First-principles data

V3NiN (Pm-3m), on the lattice of V3PtN | BEEF-vdW | magnetization M: 0.0 μB/atom
Zn3Hg5Se4Te4 (P3m1), Cm order with 50% unlike pairs | revTPSS (remark: doubtful: it includes the strain energy of another functional's geometry) | E_form: -0.2 eV atom⁻¹